Computed values

[r2SCAN meta-GGA] Ag2SnTe3 (Cmc2_1, No. 36) (remark: doubtful: the gap is so narrow that the bands may be inverted): conduction-band effective mass = 0.05 m_0
[DFT (PBEsol)] CaHe2HfF6 (Fm-3m, No. 225) (remark: doubtful): conduction-band effective mass = 2.18 m_0
[r2SCAN meta-GGA] ordered AlP0.4Sb0.6 (I-4m2, No. 119): conduction-band effective mass = 0.25 m_0
[DFT (PBEsol)] BaTiF6 (barium fluorotitanate) (Cmme, No. 67) (remark: doubtful): conduction-band effective mass = 4.91 m_0
[rev-vdW-DF2] ordered Cs0.5Rb0.5CdP (P4mm, No. 99): conduction-band effective mass = 0.10 m_0
[r2SCAN meta-GGA] Ba2BN2I (R-3m, No. 166): conduction-band effective mass = 0.40 m_0
[r2SCAN meta-GGA] ordered Ac2NOBr0.5Cl0.5 (C222, No. 21): conduction-band effective mass = 0.39 m_0
[HSE06 hybrid DFT] Sr2HFCl2 (P-4m2, No. 115): conduction-band effective mass = 0.50 m_0
[DFT-LDA] InB3N4 (Cm, No. 8): conduction-band effective mass = 0.37 m_0
[DFT (PBEsol)] Tl2BiOF5 (I4mm, No. 107) (remark: doubtful: two programs disagree under PBEsol): conduction-band effective mass = 3.00 m_0
[r2SCAN meta-GGA] BaSiCl4F2 (I4/mmm, No. 139) (remark: doubtful): conduction-band effective mass = 0.62 m_0
[r2SCAN meta-GGA] Cs2SF4Cl2 (I4/m) (remark: doubtful): conduction-band effective mass = 2.21 m_0
[r2SCAN meta-GGA] Na2SnTeO6 (R3, No. 146): conduction-band effective mass = 0.42 m_0
[TASK] Be4CdS5 (I-4m2, No. 119): conduction-band effective mass = 0.44 m_0
[HLE17] ScBiV2O8 (I-4m2, No. 119): conduction-band effective mass = 1.61 m_0
[r2SCAN meta-GGA] BaSrBiVO6 (R3) (remark: doubtful): conduction-band effective mass = 4.15 m_0